ordered Hf0.5Zr0.5N (space group C2/m); SevenNet-l3i5 (machine-learned potential); volume 12.0 Å³ per atom